With GGA-PBEsol, we obtain for monoclinic LiBO2 a shortest distance from Li to its first shell of neighbours of 1.934 Å and a longest distance from Li to its first shell of neighbours of 1.988 Å.